According to r2SCAN+rVV10, Al2 S3 (R3m, No. 160) has a ΔE_f of -1.24 eV per atom. Measurements on Al2 S3 (P61) find a formation enthalpy of -724 kJ/mol (single crystal, 298 K).
At the r²SCAN level, Ca1 F7 Li5 (Cmcm, No. 63) shows a ΔE_f of -3.39 eV per atom.
According to r²SCAN, Ba1 Te6 W1 Y2 (P63/m, No. 176) has a ΔE_f of -1.16 eV per atom.
At the r2SCAN+rVV10 level, Ge1 S1 Si1 (C222, No. 21) shows a ΔE_f of -0.33 eV per atom.
According to r2SCAN+rVV10, La2 Pu1 Th2 (I4/mmm, No. 139) has a ΔE_f of 0.03 eV per atom.
At the r2SCAN+rVV10 level, O7 Ti2 W1 (P2/c, No. 13) shows a ΔE_f of -2.92 eV per atom.
According to r²SCAN, B50 C2 Mg1 (P-42m, No. 111) has a ΔE_f of -0.05 eV per atom.
According to HSE06+D3, Y2ZrGeSe6 (P2/c) has a ΔE_f of -1.58 eV per atom.
At the r2SCAN+rVV10 level, RhZrSbSe5 (Pnma) shows a ΔE_f of -0.82 eV per atom.
At the r2SCAN+rVV10 level, Ge2 S6 Te1 (C2, No. 5) shows a ΔE_f of -0.23 eV per atom.
According to r²SCAN, As3 Ti4 (I-43d, No. 220) has a ΔE_f of -0.99 eV per atom.
According to r²SCAN, H4 Mn1 V1 (R-3m, No. 166) has a ΔE_f of -0.16 eV per atom.
At the r²SCAN level, Ge1 Ni6 Ti1 (P4/mmm, No. 123) shows a ΔE_f of -0.35 eV per atom.
According to r²SCAN, K3 O3 Ru1 (P42/mnm, No. 136) has a ΔE_f of -1.39 eV per atom.
At the r2SCAN+rVV10 level, Ni1 Se5 Te1 (Immm, No. 71) shows a ΔE_f of 0.02 eV per atom.
According to r2SCAN+rVV10, S5 Si2 (I41/acd, No. 142) has a ΔE_f of -0.57 eV per atom.
According to r²SCAN, Cu2 In3 La3 (P-62m, No. 189) has a ΔE_f of -0.43 eV per atom.
At the r2SCAN+rVV10 level, Hf1 N5 P1 Zn3 (Pmmn, No. 59) shows a ΔE_f of -0.54 eV per atom.
At the r²SCAN level, Mn2Pd3S6 (R-3m) shows a ΔE_f of -0.62 eV per atom.
At the r²SCAN level, Co1 Ni3 Si8 (Pm-3m, No. 221) shows a ΔE_f of -0.41 eV per atom.
At the r²SCAN level, Ir3 Pt3 Zr2 (P63/mmc, No. 194) shows a ΔE_f of -0.92 eV per atom.
According to r²SCAN, As3 Cr2 In1 (P-6m2, No. 187) has a ΔE_f of -0.30 eV per atom.
At the r2SCAN+rVV10 level, As4 Ni3 Ti2 (Pm, No. 6) shows a ΔE_f of -0.66 eV per atom.
According to r²SCAN, Bi2Tc2O7 (I-42d) has a ΔE_f of -1.52 eV per atom.